DFT results

* tetragonal TaCo4Al5 [P4/mmm], +1% biaxial strain in the (001) plane, other dimensions held: vdW-DF2 density of states N(E) averaged over approximately EF ± 0.2 eV 0.583 states/eV per atom, strain energy 3.020 meV per atom, mean in-plane stress σ∥ (positive = tensile) 3.479 GPa
* Y6PdIn2 [P-62m], +2.4% shear strain between [1-100] and [11-20]: r2SCAN density of states N(E) averaged over approximately EF ± 0.2 eV 1.375 states/eV per atom, strain energy 1.182 meV per atom, τ 0.573 GPa